| compound | case | theory | remark | result |
|---|---|---|---|---|
| aqueous Y-O scission with the HF/H3O⁺ pair as the etchant (YCl2(H2O)-OY(OH)2(H2O) cluster for Y2O3) | 3 further explicit waters, etchant at 1 mol/L, its parts already together, a path on which the metal first binds the new group | ωB97M-V/SMD//B3LYP-D4 | this method missed its lab check; the metal has fewer neighbors than in many solids, so may react far more easily than its film; the metal may hold too few waters; ωB97M-V's barriers on metals are below measured ones; forms with a further bridge, which can be much lower, were left out | Gibbs energy barrier at 25 °C (largest rise from the reactants or any minimum reached first) 35.1 kJ/mol; log10 of the Eyring rate per bond in s⁻¹ (25 °C, 1 mol/L of preassociated etchant) 6.7 |
| hexagonal GaN | In_Ga defect, neutral | PBEsol (partly with r2SCAN force constants) + T-matrix | not checked against measurements | lowest resonant phonon-scattering frequency (sharp or broad, from the scattering phase shifts) 3.7 THz |